| formula | space group | system | functional | remark | lattice constant a [Å] | change in volume per atom [%] |
|---|---|---|---|---|---|---|
| Ti2BrI5 | Amm2 | S(I) (site 2 of 3), 1 out of 20 | r²SCAN+D3(BJ) | doubtful: the cells may differ in a second way, such as a distortion that only some of them made, so their differences needn't come from the stated change | 6.407 | -2.685 |